Relaxed structures from a DFT study of the reaction Al(CH3)2Cl* → Al(CH3)2* + Cl* on Al/Rh-terminated RhAl(110) precovered with 3.0 CH2CHCH2 per nm²

They can include metastable forms and reference structures, such as a clean host or a free molecule. Learned potentials proposed many of the starting structures, and made any amorphous part.

A slab (Al32C9H15Rh32), relaxed in rev-vdW-DF2 with the first 32 atoms held:
88
Lattice="10.3569 0 0 -3.4523 9.7646 0 0 0 25" pbc="T T F"
Rh 0.863 1.221 6
Al 3.452 1.221 6
Rh 6.042 1.221 6
Al 8.631 1.221 6
Al 0 3.662 6
Rh 2.589 3.662 6
Al 5.178 3.662 6
Rh 7.768 3.662 6
Rh -0.863 6.103 6
Al 1.726 6.103 6
Rh 4.315 6.103 6
Al 6.905 6.103 6
Al -1.726 8.544 6
Rh 0.863 8.544 6
Al 3.452 8.544 6
Rh 6.042 8.544 6
Al 0 0 8.114
Rh 2.589 0 8.114
Al 5.178 0 8.114
Rh 7.768 0 8.114
Rh -0.863 2.441 8.114
Al 1.726 2.441 8.114
Rh 4.315 2.441 8.114
Al 6.905 2.441 8.114
Al -1.726 4.882 8.114
Rh 0.863 4.882 8.114
Al 3.452 4.882 8.114
Rh 6.042 4.882 8.114
Rh -2.589 7.324 8.114
Al 0 7.324 8.114
Rh 2.589 7.324 8.114
Al 5.179 7.324 8.114
Rh 0.893 1.194 10.197
Rh 6.017 1.244 10.191
Al 8.63 1.22 10.241
Al -0.012 3.645 10.25
Rh 2.583 3.661 10.184
Rh 7.736 3.681 10.202
Rh -0.862 6.099 10.184
Rh 4.315 6.107 10.213
Rh 0.869 8.546 10.216
Rh 6.072 8.531 10.185
Al 3.452 1.22 10.268
Al 5.187 3.665 10.285
Al 1.727 6.105 10.265
Al 6.907 6.1 10.266
Al -1.722 8.55 10.283
Al 3.463 8.556 10.258
Rh 9.483 2.415 12.248
Rh 7.789 0.022 12.251
Al 1.656 2.471 12.308
Al -1.662 4.825 12.326
Al 3.496 4.835 12.28
Al -0.053 7.331 12.291
Al 5.141 7.396 12.298
Al 1.811 9.741 12.316
Rh 2.623 0.009 12.427
Al 10.351 0.009 12.435
Rh 4.282 2.424 12.375
Al 6.921 2.434 12.442
Rh 0.884 4.91 12.363
Rh 6.057 4.916 12.433
Rh 2.577 7.29 12.43
Rh 7.767 7.285 12.369
C 3.715 0.769 14.517
C 3.992 2.186 14.526
C 1.138 5.222 14.508
C 2.338 6.05 14.498
C 6.32 6.209 14.512
C 7.522 7.014 14.521
C 2.439 0.162 14.623
C 6.267 4.799 14.63
C 2.34 7.462 14.626
H 4.59 0.126 14.686
H 3.289 5.528 14.685
H 5.379 6.758 14.676
H 1.601 0.793 14.938
H 3.171 2.806 14.911
H 7.18 4.28 14.943
H 0.259 5.737 14.919
H -1.958 6.5 14.938
H 1.393 7.915 14.937
H 4.953 2.437 14.982
H 1.266 4.241 14.975
H 5.349 4.364 15.022
H 3.227 7.962 15.018
H 7.382 8.008 14.955
H -1.051 8.908 15.01
